| Formula | Symmetry | Theory | Result |
|---|---|---|---|
| BaAg2SnAs | No. 107 | r²SCAN+rVV10 | unscreened plasma energy of free electrons 4.00 eV; least unscreened plasma energy over polarisations 3.48 eV; lowest plasmon 11.42 eV; sunlight absorbed by an opaque piece 54 %; daylight through a 10 nm film 36 %; width of hyperbolic range 0.23 eV |
| La3Zn2Al7 | No. 166 | r²SCAN | unscreened plasma energy of free electrons 3.01 eV; least unscreened plasma energy over polarisations 2.92 eV; lowest plasmon 13.19 eV; plasmonic quality −ε1/ε2 at 633 nm 0.19; sunlight absorbed by an opaque piece 34 %; daylight through a 10 nm film 14 % |
| Ca2Ir3ZnGa4 | No. 115 | r²SCAN | unscreened plasma energy of free electrons 4.15 eV; least unscreened plasma energy over polarisations 2.99 eV; lowest plasmon 14.43 eV; plasmonic quality −ε1/ε2 at 633 nm 0.65; sunlight absorbed by an opaque piece 34 %; daylight through a 10 nm film 30 % |
| La2Al | No. 62 | r²SCAN | unscreened plasma energy of free electrons 2.13 eV; least unscreened plasma energy over polarisations 1.79 eV; lowest plasmon 11.44 eV; plasmonic quality −ε1/ε2 at 633 nm 0.20; sunlight absorbed by an opaque piece 37 %; daylight through a 10 nm film 18 % |
| MgIn4Ga | No. 12 | r²SCAN | unscreened plasma energy of free electrons 8.59 eV; least unscreened plasma energy over polarisations 8.34 eV; lowest plasmon 11.55 eV; plasmonic quality −ε1/ε2 at 633 nm 2.5; sunlight absorbed by an opaque piece 10 %; daylight through a 10 nm film 13 % |
| CaNi4Ge6 | I-42m | r²SCAN | unscreened plasma energy of free electrons 3.70 eV; least unscreened plasma energy over polarisations 3.50 eV; lowest plasmon 16.84 eV; sunlight absorbed by an opaque piece 41 %; daylight through a 10 nm film 18 %; width of hyperbolic range 0.00 eV |
| Ti3WC4 | No. 139 | r²SCAN | unscreened plasma energy of free electrons 5.27 eV; least unscreened plasma energy over polarisations 4.16 eV; lowest plasmon 23.59 eV; sunlight absorbed by an opaque piece 48 %; daylight through a 10 nm film 36 %; width of hyperbolic range 0.00 eV |
| MgRu2Si2 | No. 127 | r²SCAN | unscreened plasma energy of free electrons 4.63 eV; least unscreened plasma energy over polarisations 4.53 eV; lowest plasmon 21.11 eV; sunlight absorbed by an opaque piece 45 %; daylight through a 10 nm film 34 %; width of hyperbolic range 0.00 eV |
| La6AuZn5 | No. 71 | r²SCAN | unscreened plasma energy of free electrons 3.34 eV; least unscreened plasma energy over polarisations 2.99 eV; lowest plasmon 11.79 eV; plasmonic quality −ε1/ε2 at 633 nm 0.19; sunlight absorbed by an opaque piece 37 %; daylight through a 10 nm film 22 % |
| CaGa4Al2 | No. 63 | r²SCAN | unscreened plasma energy of free electrons 4.75 eV; least unscreened plasma energy over polarisations 2.61 eV; lowest plasmon 13.80 eV; sunlight absorbed by an opaque piece 38 %; daylight through a 10 nm film 11 %; width of hyperbolic range 0.20 eV |
| LaAuSn2 | No. 71 | r²SCAN | unscreened plasma energy of free electrons 2.66 eV; least unscreened plasma energy over polarisations 2.37 eV; lowest plasmon 12.59 eV; sunlight absorbed by an opaque piece 42 %; daylight through a 10 nm film 22 %; width of hyperbolic range 0.00 eV |
| PdAu2Te6 | No. 162 | r²SCAN+rVV10 | unscreened plasma energy of free electrons 6.36 eV; least unscreened plasma energy over polarisations 6.07 eV; lowest plasmon 16.58 eV; plasmonic quality −ε1/ε2 at 633 nm 1.8; sunlight absorbed by an opaque piece 18 %; daylight through a 10 nm film 25 % |
| TaRu | No. 123 | r²SCAN | unscreened plasma energy of free electrons 6.95 eV; least unscreened plasma energy over polarisations 6.74 eV; lowest plasmon 16.28 eV; sunlight absorbed by an opaque piece 40 %; daylight through a 10 nm film 20 %; width of hyperbolic range 0.00 eV |
| Hf2Rh5Ge | Pbam | r²SCAN | unscreened plasma energy of free electrons 2.66 eV; least unscreened plasma energy over polarisations 2.07 eV; lowest plasmon 14.13 eV; sunlight absorbed by an opaque piece 47 %; daylight through a 10 nm film 17 %; width of hyperbolic range 0.00 eV |
| Sr2Rh2Sb | No. 15 | r²SCAN | unscreened plasma energy of free electrons 1.86 eV; least unscreened plasma energy over polarisations 1.31 eV; lowest plasmon 11.02 eV; plasmonic quality −ε1/ε2 at 633 nm 0.06; sunlight absorbed by an opaque piece 48 %; daylight through a 10 nm film 33 % |
| Zr5AgSn3 | No. 193 | r²SCAN | unscreened plasma energy of free electrons 2.58 eV; least unscreened plasma energy over polarisations 1.55 eV; lowest plasmon 16.09 eV; sunlight absorbed by an opaque piece 47 %; daylight through a 10 nm film 27 %; width of hyperbolic range 0.00 eV |